Computed values

Si0.5Ge0.5(100), with OH on each dimer's Si and H on its Ge, on alternate sides of the row, reaction O-H* + WF6 → O-WF5* + HF (first ligand exchange), 1.22 nm² cell | r2SCAN+rVV10 (remark: one random arrangement of the alloy) | W-O bond length of the newly formed bond in the product: 1.82 Å
α-cristobalite SiO2(101) with 4.9 single silanols per nm², reaction O-H* + O-WF5* → (O)2WF4* + HF (later ligand exchange; following O-H* + WF6 → O-WF5* + HF; the grafted W is bonded to one O of the surface), 1.63 nm² cell | r2SCAN+rVV10 | W-O bond length of the newly formed bond in the product: 1.87 Å